Simulation summary

Se vacancy with added 2 F near the interface of amorphous HfO2 on monolayer WSe2, 1.6 Å into the monolayer WSe2 from interface 1 | HSE06+D3(BJ) (remark: one site in one model; one charge is only metastable; this method missed its lab check) | (-2/-3) charge transition level above the VBM of monolayer WSe2: 1.85 eV | (-3/-4) charge transition level above the VBM of monolayer WSe2: 1.90 eV